First-principles data

formula & symmetry & system & functional & result & measured \\
\hline
Bi2In2Te5 & P-3m1 & - & rev-vdW-DF2 & formation energy per atom -0.2 eV per atom & - \\
MgZnBr4 & Cmcm & - & r²SCAN & lattice thermal conductivity κa at 300 K from r2SCAN BTE calculations 1.75 W/(m·K); phonon thermal conductivity along b at 300 K from r²SCAN Boltzmann transport calculations 1.50 W/(m·K); κph ∥ c (300 K, BTE, r2SCAN) 1.32 W/(m·K); phonon mean free path at which the normalized cumulative κL reaches 0.5 (BTE with r2SCAN, T = 300 K) 18.0 nm; Tr(κL)/3 of the isotopically pure material at 300 K (BTE, r2SCAN functional) 1.53 W/(m·K); four-phonon (4ph) share of scattering among the phonons responsible for heat transport at 300 K from the Peierls–Boltzmann equation in r2SCAN 12.0 % & - \\
RuP4 & P41212 & start: r²SCAN, carriers: holes & G0W0 from r2SCAN, with spin-orbit coupling where it matters, at 300 K & G0W0 hole density-of-states effective mass 2.07 m0 & - \\
orthorhombic B₂O₃ & Aea2 & temperature: 300 & HSE06 & highest principal lattice thermal conductivity at 300 K from the Peierls–Boltzmann equation with the HSE06 hybrid functional 72.77 W/(m·K); HSE06-BTE average κ_lat at 300 K with no isotope scattering 70.81 W/(m·K); relative weight of the four-phonon channel in the scattering of phonons that carry heat, from HSE06-based Boltzmann transport at 300 K 8.9 %; phonon MFP at 50% of cumulative κL at 300 K from the HSE06 Boltzmann transport equation 192.5 nm; aa component of the lattice thermal conductivity tensor at 300 K (phonon Boltzmann equation, DFT-HSE06) 63.94 W/(m·K); BTE-calculated LTC along the b axis at 300 K using HSE06 72.27 W/(m·K) & B2O3 (amorphous): thermal conductivity 0.58 W/(m K) (300 K) \\
trigonal CaBi₂O₆ & P3̄1m & - & r2SCAN+rVV10 & net spin moment 0.0 μ_B/atom & - \\
orthorhombic Sc₃BN & Imm2 & - & r²SCAN & volume 16 Å³/atom & - \\
tetragonal Mn₂Al₃ & I4/mmm & - & r²SCAN & calculated E_gap 0.0 eV & Mn2Al3 (phase not stated): band gap 0 eV (metallic, no gap) \\
tetragonal Cu₂ZnTiSe₄ & P4̄2m & - & HSE06 & calculated lowest direct bandgap 1.92 eV & - \\